First-principles data

compound  case  functional  remark  initial-state Ga 1s binding-energy shift (relative to its element's mean in the defect-free film) [eV]  initial-state Ga 1s binding-energy shift (relative to the same atom without the defect) [eV]
amorphous In-Ga-Zn oxide (In:Ga:Zn = 1:1:2)  Ga atom (bonded to 4 O; to 5 O without the defect; 3.37 Å from the defect) at interstitial H (charge +1; as a hydroxyl; nearest metals Zn at 2.3 Å, Zn at 2.6 Å, Zn at 2.6 Å, In at 2.7 Å and In at 2.8 Å)  r²SCAN  not checked against measurements; a learned potential made the glass; without the cell's charged background, about 0.2 eV higher per unit of positive charge; with the core hole its sign may differ  -0.04  0.08